Task: estimate the r2SCAN ΔSCF on r2SCAN+rVV10 geometries result for a surface Y atom (bonded to 5 O, and to O of the adsorbate; 1.3 Å below the adsorbate-free surface's top heavy atom) beside the adsorbed product of the step OH* + CF3COOH → O2CCF3* + H2O on hydroxylated bixbyite Y2O3(111), with 3.1 bridging OH per nm² (coverage 0.52 per nm²) (remark: its lab check passed, but had no case like this; its calibration, in a metal, may not carry over; the product may have lower forms; less sure for a transition metal in a compound).
Answer: core-level Y 3d5/2 binding energy (from the vacuum level of the adsorbate-free surface, calibrated to one measured line) 160.13 eV